According to PBEsol, Al₂LaO₆Y (space group P4/mmm, no. 123) (+1.6% strain applied along the [001] axis) has a minimum optical phonon frequency ω_min at the Γ point (imaginary modes negative) of -171.3 cm⁻¹.
According to optB88-vdW, Sr2TiSnO6 (space group I4/m) (+1.2% biaxial strain in the (001) plane) has a CBM effective mass of 0.51 m₀.